GGA-PBEsol gives TiMoCo2Si2 (Pmn21) a mean atomic volume of 12.4 A^3/atom.
GGA-PBE gives Zr$_{3}$Mo$_{2}$AlN$_{6}$ (P3m1, No. 156) (-3% [0001] uniaxial strain) a mean density of states in a window of roughly ±0.4 eV centred on E$_{F}$ of 0.376 states/eV per atom.
SevenNet-0 (machine-learned potential) predicts that Ni$_{2}$CuSn (R3m, No. 160) has an enthalpy of formation of -0.11 eV/atom.
GGA-PBEsol predicts that MnFeNi$_{2}$P$_{2}$ (Pmn2$_{1}$, No. 31) (ε$_{biax}$ = +2% in the (001) plane) has a mean atomic volume of 10.9 A^3/atom.
When unstrained AlSb (phase not stated) is measured, the band gap is 1.6 eV (indirect, approximate absorption edge, optical absorption). WC gives wurtzite AlSb (P63mc) (+0.8% biaxial strain in the (0001) plane) a computed energy gap of 0.84 eV.
GGA-PBEsol predicts that ZrTaSi2 (P4/mmm) has a mean atomic volume of 17.7 A^3/atom.
HSE06@PBE predicts that Y$_{2}$GeSiO$_{7}$ (Cm, No. 8) has a computed E$_{g}$ (direct) of 6.341 eV.
GGA-PBE predicts that monoclinic Cr$_{3}$Te$_{4}$ (ε$_{biax}$ = -3% in the (010) plane) has a distance from tellurium to the furthest atom in its first coordination sphere of 2.842 Å and an out-of-plane strain ε$_{⊥}$ for the (010) orientation of 2.405 %.